Task: estimate the r2SCAN+rVV10 result for the reaction O-H* + SiMe3(NMe2) → O-SiMe2(NMe2)* + CH4 (first ligand exchange) on amorphous SiO2 with 4.1 OH per nm² (1.45 nm² cell) (remark: one patch of a glass that a learned potential made).
Answer: transition-state interatomic distance of the H–C bond made in the reaction 1.13 Å, transition-state interatomic distance of the Si–O bond made in the reaction 2.76 Å, transition-state interatomic distance of the O–H bond broken in the reaction 1.90 Å, transition-state interatomic distance of the Si–C bond broken in the reaction 2.48 Å and ν$_i$(TS), lower bound 55 cm-1

Q: What does r2SCAN+rVV10 give for the reaction O-H* + BuCCH → O-(BuCCH·H)* (BuCCH = 1-hexyne) on amorphous Al2O3 with 7.2 OH per nm² (1.11 nm² cell) (remark: one patch of a glass that a learned potential made; other bonds change too; the slab has a lower form)?
A: The d$_{TS}$(H–C) of the bond formed in the reaction is 1.66 Å, the d$_{TS}$(C–O) of the bond formed in the reaction is 1.89 Å, the O–H separation at the saddle point for the bond that breaks is 1.06 Å, the lower bound on the imaginary frequency along the reaction coordinate at the transition state is 336 cm-1 and the ΔE$_{ZPE}$ of the transition state with respect to the isolated reactants is 0.00 eV.